First-principles data

r2SCAN+rVV10 predicts that tBuCOOH adsorbed on bare Ru(0001) (associative (non-dissociative) adsorption at 0.99 nm⁻²) has a net Bader charge of the adsorbate of -0.04 e and a work function change upon adsorption of -1.03 eV.

RPBE-D3//r2SCAN+rVV10 predicts that Si(nPr)Cl3 adsorbed on amorphous SiO2 with 4.1 F per nm² (associative (non-dissociative) adsorption at 0.69 nm⁻²) (remark: not checked against measurements; one small patch, and a learned potential made the glass; the surface is metastable, as it has a lower form) has a binding energy to the surface (negative if bound) of -0.55 eV.